Calculated properties

1. CH3C(CH2)NH2_ads on cobalt (0001): detailed balance with unit sticking on optB88-vdW//rev-vdW-DF2 (remark: the same calculation in rev-vdW-DF2 missed its lab check on binding energies) log10(k_des/s⁻¹) at 200 °C 3.6, log10(k_des/s⁻¹) at 300 °C 6.2, log10(k_des/s⁻¹) at 400 °C 8.0
2. CH3Br adsorbed on Al-terminated Al3Ti(110): detailed balance with unit sticking on rev-vdW-DF2 (remark: this method missed its lab check on binding energies) log10(k_des/s⁻¹) at 200 °C 11.3, log10(k_des/s⁻¹) at 300 °C 11.7, log10(k_des/s⁻¹) at 400 °C 12.1
3. cyclo[C(CH2CH3)CH2CH2CH2CH] adsorbed on Rh(111): detailed balance with unit sticking on rev-vdW-DF2 (remark: this method missed its lab check on binding energies) log10(k_des/s⁻¹) at 200 °C 2.6, log10(k_des/s⁻¹) at 300 °C 5.3, log10(k_des/s⁻¹) at 400 °C 7.1
4. atomic chlorine adsorbed on ruthenium (0001): detailed balance with unit sticking on optB88-vdW//rev-vdW-DF2 (remark: the same calculation in rev-vdW-DF2 missed its lab check on binding energies) log10(k_des/s⁻¹) at 200 °C -26.9, log10(k_des/s⁻¹) at 300 °C -19.7, log10(k_des/s⁻¹) at 400 °C -14.6